Calculated properties

When a Ga atom (neighbours O at 1.85, 1.85, 1.87 and 1.88 Å; nearest metal In at 3.06 Å; 3.54 Å from the defect) at an O vacancy holding one H (charge 0; as H on metal; the missing O was bonded to 2 In and 1 Ga; nearest metals Ga at 1.7 Å, In at 2.7 Å, Zn at 3.3 Å, Ga at 3.3 Å and In at 3.4 Å) in low-density amorphous InGaZnO₄ (4.75 g/cm³) is calculated with LAK on r2SCAN geometries (remark: not checked against measurements; a learned potential made the glass; the isotropic part lacks core polarization), the ⁶⁹Ga isotropic hyperfine coupling constant is 75.6 MHz, the smallest-magnitude ⁶⁹Ga A-tensor principal value is 73.4 MHz, the intermediate-magnitude principal value of the ⁶⁹Ga hyperfine tensor is 75.6 MHz and the largest-magnitude principal value of the ⁶⁹Ga hyperfine tensor is 77.7 MHz.